Calculated properties

crystal & case & theory & remark & isotropic on-site force constant of Co [eV/Å²] \\
\hline
indium monoarsenide & Co(In) defect, charge -1, 3 unpaired electrons & r2SCAN meta-GGA & the host's gap nearly or wholly closes in this functional & 7.8 \\